{"compound": "orthorhombic AlRhRu", "space_group": "#63", "system": "in the RuCoAl lattice", "method": "MACE-MPA-0 (machine-learned potential)", "lowest optical phonon at the zone centre (negative if imaginary) [cm⁻¹]": -124.5}
{"compound": "half-Heusler GeIrNb", "space_group": "#216", "system": "+3% axial strain in the [111] direction", "method": "PBEsol on HSE06 bands with spin–orbit coupling", "electron mobility at 300 K (mean over directions) [cm²/(V s)]": 664.3, "electron mobility at 300 K (along the stress) [cm²/(V s)]": 696.7, "electron mobility at 300 K (across the stress, on average) [cm²/(V s)]": 648.1, "hole mobility at 300 K (mean over directions) [cm²/(V s)]": 131.9, "hole mobility at 300 K (along the stress) [cm²/(V s)]": 103.8, "hole mobility at 300 K (across the stress, on average) [cm²/(V s)]": 146.0}